| Compound | System | Method | Remark | Zn 2p3/2 binding energy shift with respect to the Zn atom bonded to 2 C in ZnEt2 vapour [eV] |
|---|---|---|---|---|
| hydroxylated β-Ga2O3(010) surface with 5.8 terminal and 5.8 bridging OH groups per nm² | Zn atom (bonded to 4 O of the surface) of the adsorbed product of the step O-H* + O-ZnEt* → (O)2Zn* + C2H6 (earlier: ZnEt2 binds at O-H and loses Et as C2H6), 0.73 nm⁻² coverage | HSE06 ΔSCF on r²SCAN+rVV10 geometries | not checked against measurements; the product may have lower forms | -1.21 |